First-principles data

* fcc titanium: r2SCAN meta-GGA compression modulus 112 GPa [observed: Ti (P63/mmc): bulk modulus 107.7 GPa (293 K)]
* B2 ScAg (space group Pm-3m): DFT (PBEsol) a 3.382 Å, mass per unit volume 6.562 g/cc, average nearest-neighbor distance 2.929 Å, shortest center-to-vertex distance in the Sc coordination polyhedron 2.929 Å, distance from scandium to the furthest atom in its first coordination sphere 2.929 Å [observed: a = 3.412 Å (CsCl type, 298 K)]